DFT results

formula  case  functional  remark  shortest Al–O bond [Å]  d_max(Al–O) [Å]
bare, unpassivated amorphous Al2O3  surface Al atom (bonded to 4 O; 2.4 Å below the adsorbate-free surface's top heavy atom) beside intact adsorbed ZnEt2, adsorbed at an areal density of 0.90/nm²  r2SCAN+rVV10  one small patch, and a learned potential made the glass; at best metastable, as a reacted form is lower; a bond of the surface opens  1.74  1.79